First-principles data

Calculations on Cu on the Ru site (Cu_Ru) in SrRuGe3 (I4mm) (1 in 5) with SevenNet-l3i5 (machine-learned potential) yield an energy of substitution of 0.3 eV.
With MACE-MPA-0 (machine-learned potential), we obtain for Ca substituting for Y in Mg2YAu (F-43m) (1 in 8) an energy of substitution of 0.4 eV.
With DFT-PBEsol, we obtain for Ca on the Ru site (Ca_Ru) in ruthenium diboride (RuB2) (Pmmn) (1 in 8) an energy of substitution of 4.4 eV.
With DFT-HSE06, we obtain for Cd on the In site (Cd_In) (site 1 of 7) in In7As2Sb5 (P1) (1 in 14) an energy of substitution of 0.8 eV.
Calculations on As on the Mo site (As_Mo) in D019 MoCo3 (P6_3/mmc) (1 in 6) with SevenNet-0 (machine-learned potential) yield an energy of substitution of 0.6 eV.
With r²SCAN+rVV10, we obtain for Ca on the K site (Ca_K) (site 4 of 4) in potassium orthostannate (K4SnO4) (P-1) (1 in 16) an energy of substitution of -1.1 eV.
With PET-OMAD-S (machine-learned potential), we obtain for Bi on the Te site (Bi_Te) (site 4 of 4) in HfSnTe4 (Cmc2_1) (1 in 24) (remark: doubtful: it includes the strain energy of another functional's geometry) an energy of substitution of 0.8 eV.
With MACE-MPA-0+D3(BJ) (machine-learned potential), we obtain for Eu on the K site (Eu_K) in rhombohedral potassium niobate (1 in 9) an energy of substitution of -2.7 eV.